non-crystalline InGaZnO$_{4}$ formed by cooling at 270 kelvin per picosecond, O atom (bonded to 1 In, 1 Ga and 1 Zn; 3.53 Å from the defect) at interstitial H (charge -1; as H on metal; nearest metals In at 1.9 Å, In at 1.9 Å, Zn at 2.9 Å, Ga at 3.1 Å and Zn at 3.7 Å) by DFT-r2SCAN (remark: such values missed their lab check; a learned potential made the glass; usually not the lowest form at this charge) => ¹⁷O quadrupole coupling constant (C_Q) 5.40 MHz, η (EFG) 0.26